[HSE06 on r2SCAN geometries] InGaZnO4 (amorphous, low density, 5.53 g/cm³), O atom (bonded to 1 Ga and 3 Zn; 3.87 Å from the defect) at an O vacancy (charge +2; the missing O was bonded to 2 Ga and 2 Zn; nearest metals Zn at 2.1 Å, Ga at 2.3 Å, Ga at 2.4 Å, Zn at 2.4 Å and Ga at 2.9 Å) (remark: such values missed their lab check; a learned potential made the glass): ¹⁷O C_Q = 1.55 MHz
[r2SCAN with semicore states] amorphous 1:2:1 indium-gallium-zinc oxide, O atom (bonded to 2 In, 1 Ga and 1 Zn at 1.96 to 2.16 Å), pristine structure from quench run 2 (remark: such values missed their lab check; a learned potential made the glass): ¹⁷O C_Q = 1.73 MHz
[HSE06 on r2SCAN geometries] amorphous 2:2:1 indium-gallium-zinc oxide, O atom (bonded to 1 In, 1 Ga and 2 Zn at 1.85 to 2.19 Å), pristine structure from quench run 8 (remark: such values missed their lab check; a learned potential made the glass): ¹⁷O C_Q = 3.15 MHz
[r2SCAN meta-GGA] amorphous In-Ga oxide (In:Ga = 1:2), O atom (bonded to 1 In and 2 Ga; 3.92 Å from the defect) at an O vacancy (charge +2; the missing O was bonded to 4 In; nearest metals In at 2.0 Å, In at 2.2 Å, In at 2.5 Å, Ga at 3.2 Å and In at 3.5 Å) (remark: such values missed their lab check; a learned potential made the glass; includes a lasting rearrangement of the glass): ¹⁷O C_Q = 5.79 MHz, electric-field-gradient (EFG) asymmetry η = 0.54